transition-state theory on rev-vdW-DF2//r2SCAN+rVV10 run on OH-covered Cu2O(100) (5.6 bridging OH per nm²), a model for native Cu oxide, reaction O-H* + SiMe3(NMe2) → O-SiMe3* + HNMe2 (SiMe3(NMe2) = (dimethylamino)trimethylsilane), 1.43 nm² cell, gas at 10 Pa (remark: this method missed its lab check on sticking probabilities) finished: Arrhenius activation energy of the surface reaction starting from the adsorbed state at 250 °C = 0.80 eV, log10 of the surface reaction rate constant relative to the adsorbed state, k in s⁻¹, T = 250 °C = 4.2, log10 of the reverse rate constant in s⁻¹ at 250 °C = -2.1, log10 of the reactive sticking probability at 250 °C = -6.3
transition-state theory on optB88-vdW//r2SCAN+rVV10 run on amorphous Al2O3 with 7.2 OH per nm², reaction Mo(MeCp)(CO)2(NO) → Mo(MeCp)(CO)(NO)* + CO (Mo(MeCp)(CO)2(NO) = dicarbonyl(methylcyclopentadienyl)(nitrosyl)molybdenum) at a full inhibitor layer of bis(dimethylamino)dimethylsilane (bound by SiMe2(NMe2)2 + H* → SiC4H12N* + C2H7N; 1.8 per nm²), less one molecule per cell,, 1.11 nm² cell, gas at 10 Pa (remark: not checked against measurements; an unconfirmed saddle; one patch of a glass that a learned potential made; the slab has a lower form; with estimated vibrations) finished: Arrhenius activation energy of the surface reaction starting from the adsorbed state at 250 °C = 1.35 eV, log10 of the surface reaction rate constant relative to the adsorbed state, k in s⁻¹, T = 250 °C = 0.1, log10 of the reverse rate constant in s⁻¹ at 250 °C = 5.8, log10 of the reactive sticking probability at 250 °C = -7.9
transition-state theory on r2SCAN+rVV10 run on bare W(110), reaction CF3COOH → C2OF3* + O* + H* (in which further bonds part too), 1.13 nm² cell, gas at 10 Pa (remark: this method missed its lab check on sticking probabilities) finished: Arrhenius activation energy of the surface reaction starting from the adsorbed state at 250 °C = 0.48 eV, log10 A (s⁻¹), reaction from the adsorbed state, 250 °C = 13.3, log10 of the surface reaction rate constant relative to the adsorbed state, k in s⁻¹, T = 250 °C = 8.7, log10 of the reactive sticking probability at 250 °C = 0.0
transition-state theory on optB88-vdW//r2SCAN+rVV10 run on a-SiO2 with an OH site density of 4.1 sites/nm², reaction O-H* + GaCl3 → O-GaCl2* + HCl, 1.45 nm² cell, gas at 10 Pa (remark: r2SCAN+rVV10 missed its lab check on sticking probabilities; one patch of a glass that a learned potential made; the adsorbed and transition states count from slightly different forms of the surface; the reference surface relaxed to a lower form; the slab has a lower form) finished: Arrhenius activation energy of the surface reaction starting from the adsorbed state at 250 °C = 0.68 eV, log10 of the surface reaction rate constant relative to the adsorbed state, k in s⁻¹, T = 250 °C = 5.3
transition-state theory on HSE06-D3(BJ)//r2SCAN+rVV10 run on amorphous Si3N4 with 4.3 NH2 and 4.3 NH per nm², reaction N-H* + BCl3 → N-BCl2* + HCl, 1.16 nm² cell, gas at 10 Pa (remark: r2SCAN+rVV10 missed its lab check on sticking probabilities; includes a surface proton's move; its edge-sharing tetrahedra may be unusually reactive; one patch of a glass that a learned potential made; the slab has a lower form) finished: Arrhenius activation energy of the surface reaction starting from the adsorbed state at 250 °C = 0.47 eV, log10 of the surface reaction rate constant relative to the adsorbed state, k in s⁻¹, T = 250 °C = 7.5
transition-state theory on rev-vdW-DF2//r2SCAN+rVV10 run on bare Cu(111), reaction CHO2* + H2O → HCOOH + OH* at a full inhibitor layer of HCOOH (bound by HCOOH → CHO2* + ½ H2; 6.7 per nm²), 1.48 nm² cell, gas at 10 Pa (remark: r2SCAN+rVV10 missed its lab check on layers' densities and losses; includes a rearrangement of the surface) finished: Arrhenius activation energy of the surface reaction starting from the adsorbed state at 250 °C = 0.29 eV, log10 of the surface reaction rate constant relative to the adsorbed state, k in s⁻¹, T = 250 °C = 10.5
transition-state theory on rev-vdW-DF2//r2SCAN+rVV10 run on hydroxylated monoclinic ZrO2(-111), with 4.5 bridging OH per nm², reaction Zr(NMe2)4 → Zr(NMe2)3* + NMe2* (Zr(NMe2)4 = tetrakis(dimethylamido)zirconium) at a full inhibitor layer of (dimethylamino)trimethylsilane (bound by SiMe3(NMe2) + H* → SiC3H9* + C2H7N; 3.0 per nm²), 1.33 nm² cell, gas at 10 Pa (remark: not checked against measurements; a higher saddle may lie on the way; from a constrained structure, not a true saddle; with estimated vibrations) finished: Arrhenius activation energy of the surface reaction starting from the adsorbed state at 250 °C = 3.77 eV, log10 of the surface reaction rate constant relative to the adsorbed state, k in s⁻¹, T = 250 °C = -29.5, log10 of the reactive sticking probability at 250 °C = -43.5
transition-state theory on optB88-vdW//r2SCAN+rVV10 run on bare TiN(100) surface, reaction AlHMe2 → C2H6Al* + H* (by C-H scission, on the surface's metal atoms; AlHMe2 = hydridodimethylaluminium), 1.16 nm² cell, gas at 10 Pa (remark: r2SCAN+rVV10 missed its lab check on sticking probabilities) finished: Arrhenius activation energy of the surface reaction starting from the adsorbed state at 250 °C = 1.70 eV, log10 of the surface reaction rate constant relative to the adsorbed state, k in s⁻¹, T = 250 °C = -3.9, log10 of the reverse rate constant in s⁻¹ at 250 °C = 6.5, log10 of the reactive sticking probability at 250 °C = -1.9
transition-state theory on rev-vdW-DF2//r2SCAN+rVV10 run on amorphous HfO2 with 6.7 OH per nm², reaction O-H* + Hf(MeCp)2Me2 → O-Hf(MeCp)2Me* + CH4 (Hf(MeCp)2Me2 = dimethylbis(methylcyclopentadienyl)hafnium) at a full inhibitor layer of bis(dimethylamino)dimethylsilane (bound by SiMe2(NMe2)2 + H* → SiC4H12N* + C2H7N; 1.7 per nm²), less one molecule per cell,, 1.19 nm² cell, gas at 10 Pa (remark: not checked against measurements; one patch of a glass that a learned potential made; with estimated vibrations) finished: Arrhenius activation energy of the surface reaction starting from the adsorbed state at 250 °C = 1.00 eV, log10 of the surface reaction rate constant relative to the adsorbed state, k in s⁻¹, T = 250 °C = 1.9, log10 of the reverse rate constant in s⁻¹ at 250 °C = -8.0, Arrhenius activation energy for desorption of the gaseous product at 250 °C = 0.14 eV, common logarithm of k_des in s⁻¹ for the volatile product at 250 °C = 11.6, log10 of the reactive sticking probability at 250 °C = -6.4
transition-state theory on r2SCAN+rVV10 run on bare Ru(0001) slab, reaction Hf(NMe2)4 → C8H23HfN4* + H* (by C-H scission; Hf(NMe2)4 = tetrakis(dimethylamido)hafnium) at a full inhibitor layer of methanesulfonic acid (bound by MeSO3H → CH3SO3* + ½ H2; 5.7 per nm²), less one molecule per cell,, 1.57 nm² cell, gas at 10 Pa (remark: not checked against measurements; the inhibitors move aside, over an unknown barrier; with estimated vibrations) finished: Arrhenius activation energy of the surface reaction starting from the adsorbed state at 250 °C = 0.76 eV, log10 A (s⁻¹), reaction from the adsorbed state, 250 °C = 13.1, log10 of the surface reaction rate constant relative to the adsorbed state, k in s⁻¹, T = 250 °C = 5.8, log10 of the reactive sticking probability at 250 °C = -3.7
transition-state theory on r2SCAN+rVV10 run on disordered RuO2 layer on Ru(0001), with 3.8 OH per nm² (a model of ruthenium's native oxide), reaction O-H* + HfCl4 → O-HfCl3* + HCl at a full inhibitor layer of (dimethylamino)trimethylsilane (bound by SiMe3(NMe2) + H* → SiC3H9* + C2H7N; 2.5 per nm²), 1.57 nm² cell, gas at 10 Pa (remark: not checked against measurements; from a constrained structure, not a true saddle; one patch of a glass that a learned potential made; other bonds change too; the inhibitors move aside, over an unknown barrier; the top may be a constrained point on the way into the layer; with estimated vibrations) finished: Arrhenius activation energy of the surface reaction starting from the adsorbed state at 250 °C = 0.66 eV, log10 A (s⁻¹), reaction from the adsorbed state, 250 °C = 12.1, log10 of the surface reaction rate constant relative to the adsorbed state, k in s⁻¹, T = 250 °C = 5.7, log10 of the reactive sticking probability at 250 °C = -7.6
transition-state theory on r2SCAN+rVV10 run on Co native oxide surface model: wurtzite CoO(0001), 5.7 OH/nm², all bridging, reaction RuCp2 → C10H9Ru* + H* (by C-H scission, and then H2O leaves to the gas, taking the surface's OH with it; RuCp2 = bis(cyclopentadienyl)ruthenium), 1.40 nm² cell, gas at 10 Pa (remark: this method missed its lab check on sticking probabilities; a higher saddle may lie on the way; an unconfirmed saddle; from a constrained structure, not a true saddle) finished: Arrhenius activation energy of the surface reaction starting from the adsorbed state at 250 °C = 0.65 eV, log10 A (s⁻¹), reaction from the adsorbed state, 250 °C = 12.7, log10 of the surface reaction rate constant relative to the adsorbed state, k in s⁻¹, T = 250 °C = 6.5, log10 of the reverse rate constant in s⁻¹ at 250 °C = 9.3, log10 of the reactive sticking probability at 250 °C = -5.7
transition-state theory on optB88-vdW//r2SCAN+rVV10 run on a-Ta2O5 with an OH site density of 4.7 sites/nm², reaction O-H* + Mo(NMe2)4 → O-Mo(NMe2)3* + HNMe2 (with further changes of bonds; Mo(NMe2)4 = tetrakis(dimethylamido)molybdenum), 1.27 nm² cell, gas at 10 Pa (remark: r2SCAN+rVV10 missed its lab check on sticking probabilities; a spin crossing wasn't calculated; its electronic state is in doubt; one patch of a glass that a learned potential made; the path was followed in a higher electronic state; the slab has a lower form; with estimated vibrations) finished: Arrhenius activation energy of the surface reaction starting from the adsorbed state at 250 °C = 0.92 eV, log10 of the surface reaction rate constant relative to the adsorbed state, k in s⁻¹, T = 250 °C = 10.2, log10 of the reactive sticking probability at 250 °C = -0.1